Calculated properties

Calculations on InNb2O2I4 (space group #25) with the learned potential PET-MAD, at its own relaxed structure and not DFT's yield a volume in a learned potential, at its own relaxed structure of 28.86 Å³ per atom, a formation energy in a learned potential, at its own relaxed structures of -1.223 eV per atom and an energy above rivals in a learned potential, at its own relaxed structures of 136 meV per atom.
With the learned potential PET-MAD, at its own relaxed structure and not DFT's, we obtain for Ti2NbIn (space group #123) a volume in a learned potential, at its own relaxed structure of 18.21 Å³ per atom, a formation energy in a learned potential, at its own relaxed structures of -0.169 eV per atom and an energy above rivals in a learned potential, at its own relaxed structures of 20 meV per atom.
Calculations on Sr2Po5Te (space group #123) with the learned potential PET-MAD, at its own relaxed structure and not DFT's yield a volume in a learned potential, at its own relaxed structure of 38.42 Å³ per atom and a formation energy in a learned potential, at its own relaxed structures of -0.877 eV per atom.
Calculations on Zr2RuAu (space group Fm-3m) with the learned potential PET-MAD, at its own relaxed structure and not DFT's yield a volume in a learned potential, at its own relaxed structure of 18.86 Å³ per atom, a formation energy in a learned potential, at its own relaxed structures of -0.492 eV per atom and an energy above rivals in a learned potential, at its own relaxed structures of 185 meV per atom.
Calculations on LaBiTe4 (space group #129) with the learned potential PET-MAD, at its own relaxed structure and not DFT's yield a volume in a learned potential, at its own relaxed structure of 32.78 Å³ per atom, a formation energy in a learned potential, at its own relaxed structures of -0.878 eV per atom and an energy above rivals in a learned potential, at its own relaxed structures of 77 meV per atom.
With the learned potential PET-MAD, at its own relaxed structure and not DFT's, we obtain for CaBi2Th2Te3 (space group #139) a volume in a learned potential, at its own relaxed structure of 32.10 Å³ per atom, a formation energy in a learned potential, at its own relaxed structures of -1.231 eV per atom and an energy above rivals in a learned potential, at its own relaxed structures of 84 meV per atom.
Calculations on Zr3Sb (space group #223) with the learned potential PET-MAD, at its own relaxed structure and not DFT's yield a volume in a learned potential, at its own relaxed structure of 22.19 Å³ per atom, a formation energy in a learned potential, at its own relaxed structures of -0.538 eV per atom and an energy above rivals in a learned potential, at its own relaxed structures of 48 meV per atom.
Calculations on BaPt3P (space group #99) with the learned potential PET-MAD, at its own relaxed structure and not DFT's yield a volume in a learned potential, at its own relaxed structure of 19.41 Å³ per atom, a formation energy in a learned potential, at its own relaxed structures of -0.881 eV per atom and an energy above rivals in a learned potential, at its own relaxed structures of 43 meV per atom.
With the learned potential PET-MAD, at its own relaxed structure and not DFT's, we obtain for Hf2Zr2TeSe (space group #187) a volume in a learned potential, at its own relaxed structure of 22.81 Å³ per atom, a formation energy in a learned potential, at its own relaxed structures of -0.770 eV per atom and an energy above rivals in a learned potential, at its own relaxed structures of 107 meV per atom.
With the learned potential PET-MAD, at its own relaxed structure and not DFT's, we obtain for Ti2Ag3O (space group #164) a volume in a learned potential, at its own relaxed structure of 14.94 Å³ per atom, a formation energy in a learned potential, at its own relaxed structures of -0.883 eV per atom and an energy above rivals in a learned potential, at its own relaxed structures of 111 meV per atom.
With the learned potential PET-MAD, at its own relaxed structure and not DFT's, we obtain for AgIBr (space group #2) a volume in a learned potential, at its own relaxed structure of 33.00 Å³ per atom, a formation energy in a learned potential, at its own relaxed structures of -0.245 eV per atom and an energy above rivals in a learned potential, at its own relaxed structures of 65 meV per atom.
Calculations on Zn2HfZrN4 (space group #164) with the learned potential PET-MAD, at its own relaxed structure and not DFT's yield a volume in a learned potential, at its own relaxed structure of 12.25 Å³ per atom, a formation energy in a learned potential, at its own relaxed structures of -1.074 eV per atom and an energy above rivals in a learned potential, at its own relaxed structures of 92 meV per atom.
Calculations on YZr2As3 (space group P-3m1) with the learned potential PET-MAD, at its own relaxed structure and not DFT's yield a volume in a learned potential, at its own relaxed structure of 21.66 Å³ per atom, a formation energy in a learned potential, at its own relaxed structures of -1.470 eV per atom and an energy above rivals in a learned potential, at its own relaxed structures of 30 meV per atom.
With the learned potential PET-MAD, at its own relaxed structure and not DFT's, we obtain for fluorite-type RhH2 a volume in a learned potential, at its own relaxed structure of 6.76 Å³ per atom, a formation energy in a learned potential, at its own relaxed structures of 0.053 eV per atom and an energy above rivals in a learned potential, at its own relaxed structures of 53 meV per atom.
Calculations on LiMoAlSi (space group #129) with the learned potential PET-MAD, at its own relaxed structure and not DFT's yield a volume in a learned potential, at its own relaxed structure of 14.70 Å³ per atom, a formation energy in a learned potential, at its own relaxed structures of -0.222 eV per atom and an energy above rivals in a learned potential, at its own relaxed structures of 145 meV per atom.
With the learned potential PET-MAD, at its own relaxed structure and not DFT's, we obtain for HgIn2NbF6 (space group P-3) a volume in a learned potential, at its own relaxed structure of 18.39 Å³ per atom, a formation energy in a learned potential, at its own relaxed structures of -2.351 eV per atom and an energy above rivals in a learned potential, at its own relaxed structures of 70 meV per atom.
Calculations on CdAl2Se3Br2 (space group #164) with the learned potential PET-MAD, at its own relaxed structure and not DFT's yield a volume in a learned potential, at its own relaxed structure of 27.35 Å³ per atom, a formation energy in a learned potential, at its own relaxed structures of -1.013 eV per atom and an energy above rivals in a learned potential, at its own relaxed structures of 50 meV per atom.
With the learned potential PET-MAD, at its own relaxed structure and not DFT's, we obtain for CaRe2Si2 (space group #139) a volume in a learned potential, at its own relaxed structure of 17.04 Å³ per atom, a formation energy in a learned potential, at its own relaxed structures of -0.322 eV per atom and an energy above rivals in a learned potential, at its own relaxed structures of 97 meV per atom.